Simulation summary

## SrAuAs (space group P-6m2), +1.6% biaxial strain in the (0001) plane
PET-OMat-S (machine-learned potential) results
energy relative to the unstrained structure: 6.354 meV atom⁻¹
average in-plane normal stress (+ tensile, − compressive): 2.420 GPa

## Ti2Pt3Ni3 (space group Pmmm), +1% uniaxial strain along [010]
DFT (r2SCAN) results
energy relative to the unstrained structure: 0.917 meV atom⁻¹
uniaxial normal stress (compression negative): 2.451 GPa

## BiAs2InSe2Te4 (space group Pm), -1.5% biaxial strain in the (001) plane
rev-vdW-DF2 results
energy relative to the unstrained structure: 2.889 meV atom⁻¹
average in-plane normal stress (+ tensile, − compressive): -1.078 GPa

## Cu$_{4}$ScInAl$_{2}$S$_{4}$Se$_{4}$ (space group C2, #5), (100) biaxial strain, ε = +1%
DFT (PBEsol) results
energy relative to the unstrained structure: 1.319 meV atom⁻¹
average in-plane normal stress (+ tensile, − compressive): 1.084 GPa